Calculated properties

formula	symmetry	method	volume [Å³ per atom]
GeW6O14	P3	r2SCAN+U	10.7